Calculated properties

According to GAM, Te replacing Ga in GaAs (1 in 27) (remark: doubtful) has an energy of substitution of 2.67 eV.